Calculated properties

formula	theory	remark	energy of the substitutional Ag above the most stable state of Ag there [eV]	energy of the pair of substitutional Ag and a vacancy on Rh sites above the most stable state of Ag there [eV]	energy of the Ag interstitial or interstitialcy above the most stable state of Ag there [eV]
diffusion of silver atoms along the Σ9 coincidence-site-lattice symmetric tilt boundary (221)[1-10] in fcc rhodium	DFT-PBEsol	the same calculation in r2SCAN missed its lab check	0.00	0.68	2.08